Simulation summary

| compound | symmetry | case | functional | calculated bandgap [eV] | measured |
|---|---|---|---|---|---|
| Co4Al3Ge | P4/mmm | -2% biaxial strain in the (001) plane | LDA | 0.00 | - |
| Cs5CuO2Te | P4/mmm, No. 123 | at p = 0.5 GPa | r²SCAN | 0.96 | - |
| Mg2Hg4SeS5 | Cm, No. 8 | - | HSE | 1.45 | - |
| Sc2InN3 | Pmmm | - | SCAN0 | 2.82 | - |
| ScAgCuIn | F-43m, No. 216 | ε_biax = +2% in the (001) plane, all other strains zero | HSE | 0.00 | - |
| ZrSn2Se6 | C2/m, No. 12 | - | HSE06+D3(BJ) | 0.74 | - |
| Ga5AlP4As2 | P3m1 | - | M06-SX | 1.17 | - |
| W2SeSTe2 | Pm, No. 6 | - | HSE | 0.92 | - |
| Sr2Ir3Au | R-3m, No. 166 | - | r²SCAN | 0.00 | - |
| AgSbF6 (silver hexafluoroantimonate(V)) | R-3, No. 148 | - | HISS | 5.14 | - |
| WZrMo2S8 | P-6m2, No. 187 | - | HSE06+D3(BJ) | 0.00 | - |
| MnNi3 | R-3m | - | r²SCAN | 0.00 | MnNi3 (ordered fcc, Pm-3m): band gap 0 eV (metallic, no gap) |
| AlSn3Cu2 | Fmm2, No. 42 | -2.4% uniaxial deformation along [010] | revTPSS | 0.00 | - |
| TiZrWN3 | P-6, No. 174 | - | HSE | 0.00 | - |
| Pt5Ag | Cmmm, No. 65 | in the Pt5Cu lattice | HSE | 0.00 | - |
| TiNb2Cr | P4/mmm, No. 123 | - | PBEsol+SOC | 0.00 | - |